DFT results

[r2SCAN+rVV10] Mg3Bi2O [Cmcm]: formation enthalpy = -1.03 eV atom⁻¹
[HSE] KAlMo2O8 [P-3m1]: formation enthalpy = -2.28 eV atom⁻¹
[B3LYP] Ruddlesden-Popper barium orthoplumbate [I4/mmm]: formation enthalpy = -2.12 eV atom⁻¹
[r²SCAN] tetragonal GaTiTaO6 [P4_2nm]: formation enthalpy = -2.88 eV atom⁻¹
[r2SCAN+rVV10] tetragonal Ca2YW2O8(AsO4) [I4_1/a]: formation enthalpy = -2.84 eV atom⁻¹
[r²SCAN] Hf3Ru2 [I4/mmm]: formation enthalpy = -0.66 eV atom⁻¹
[rev-vdW-DF2] monoclinic BiCuO2 [P2_1/m]: formation enthalpy = -0.99 eV atom⁻¹
[r²SCAN] cubic Sr2CrTaO6 [Fm-3m]: formation enthalpy = -3.16 eV atom⁻¹